Ir(cyclo[C(CHCH3)CHCHCHCH])(cod) adsorbed on Si-terminated IrSi(011) (axes b < a < c) (cod: 1,5-cyclooctadiene) was studied in rev-vdW-DF2 (remark: some starts fell apart, so it may be short-lived), where its shortest Ir–Si bond length between adsorbate and surface equals 2.40 Å, its shortest Ir-Ir bond length at the adsorbate/surface interface equals 2.89 Å, its shortest C–Si bond length between adsorbate and surface equals 1.92 Å, its shortest C–Ir bond length between adsorbate and surface equals 2.19 Å, its length of the longest C-C bond within the adsorbed species equals 1.55 Å and its largest Ir-C bond length inside the adsorbate equals 2.41 Å.